1. PbZnO₂ (P4mm): rev-vdW-DF2 (remark: doubtful) hole effective mass mh* harmonically averaged over directions 0.834 mₑ
2. beta-lithium orthoarsenate: PBEsol hole effective mass mh* harmonically averaged over directions 2.836 mₑ
3. W₂MoS₄Se₂, freestanding sheet: GFN1-xTB (tight binding) (remark: doubtful) hole effective mass mh* harmonically averaged over directions 0.845 mₑ
4. SrZnOTe (Cmcm): revPBE+D3(BJ) hole effective mass mh* harmonically averaged over directions 0.323 mₑ
5. MgPb₂SSe₂ (P3̄m1): PBE hole effective mass mh* harmonically averaged over directions 0.193 mₑ, Voigt–Reuss–Hill shear modulus 27.62 GPa, Young's modulus (Voigt–Reuss–Hill average) 70.64 GPa, elastic stiffness coefficient c11 84.29 GPa, elastic stiffness coefficient c12 34.84 GPa
6. Sc₅In₂N₇ (C2/m), ordering with C2/m symmetry, 38% of pairs unlike: PBE hole effective mass mh* harmonically averaged over directions 0.872 mₑ, Voigt–Reuss–Hill shear modulus 121.0 GPa, Young's modulus (Voigt–Reuss–Hill average) 298.4 GPa
7. germanium(II) telluride, freestanding sheet: WC hole effective mass mh* harmonically averaged over directions 0.151 mₑ
8. SrZrN₂ (P4/nmm), under an applied pressure of 20 GPa: PBEsol hole effective mass mh* harmonically averaged over directions 0.424 mₑ
9. ordered Zr₀.₅Ti₀.₅O₂ (Pmn2₁): PBE (remark: doubtful) hole effective mass mh* harmonically averaged over directions 4.379 mₑ
10. GeC₃O₈ (C2), +2% strain applied along the [100] axis: r²SCAN hole effective mass mh* harmonically averaged over directions 2.041 mₑ, total energy per atom referenced to zero strain 1.347 meV per atom, uniaxial tensile stress (negative in compression) 2.818 GPa
11. Mg7ZnO8 (P2/m): PBE (remark: doubtful) hole effective mass mh* harmonically averaged over directions 2.486 mₑ
12. vacancy-ordered double perovskite cesium chlorostannate, (110) plane strained biaxially by -3%: PBE+D3(BJ) (remark: doubtful) hole effective mass mh* harmonically averaged over directions 2.020 mₑ
13. K₃Li₃PAs (R3m): r²SCAN (remark: doubtful) hole effective mass mh* harmonically averaged over directions 1.879 mₑ
14. CaZn₂P₂ (P3̄m1), (112̄0)-plane biaxial strain: +1.5%, cell clamped out of plane: PBE+D3 hole effective mass mh* harmonically averaged over directions 0.226 mₑ, total energy per atom referenced to zero strain 4.647 meV per atom, ⟨σ∥⟩ (tension positive) 2.561 GPa
15. ordered Ga₀.₅Sc₀.₅N (Cm): PBEsol hole effective mass mh* harmonically averaged over directions 1.902 mₑ
16. cubic barium metatitanate (Pm3̄m), (001)-plane biaxial strain: -2.4%, cell clamped out of plane: PBEsol (remark: doubtful) hole effective mass mh* harmonically averaged over directions 1.122 mₑ